First-principles data

Ca2CuO2Cl2 (space group I4/mmm, tetragonal), face: (0 0 1); r²SCAN; weighted surface energy γ̄ (Wulff shape) 0.25 J/m²; area fraction of the dominant facet family in the Wulff shape 78 %; flatness of the Wulff polyhedron 7.24; Wulff shape elongation 1; sphericity of the Wulff shape 0.53; formation energy at a particle size of 5 nm -2.281 eV/atom
La2Zn5In (space group Amm2, orthorhombic); r²SCAN; weighted surface energy γ̄ (Wulff shape) 1.056 J/m²; area fraction of the dominant facet family in the Wulff shape 27 %; flatness of the Wulff polyhedron 1.03; Wulff shape elongation 1.03; sphericity of the Wulff shape 0.96; formation energy at a particle size of 5 nm -0.246 eV/atom